Crystal  Symmetry  System  Functional  Remark  Result
HfS6Zr2  #148  atomically thin sheet, 2 layers  N12-SX  -  calculated lowest direct bandgap 2.520 eV
Rh8Sb2Zr (001) surface  #71  12.1 Å film  PBEsol  -  work function 4.9 eV
tetragonal BaO3Ti  -  neutral oxygen vacancy (V_O) (next to 1 Ti), 30-atom cell, from the pure elements  SCAN+rVV10  doubtful: it includes the strain energy of another functional's geometry  formation enthalpy 5.9 eV
LaBiIn2O6  Pmn21  -  PBEsol  -  mean atomic volume 14 Å³ per atom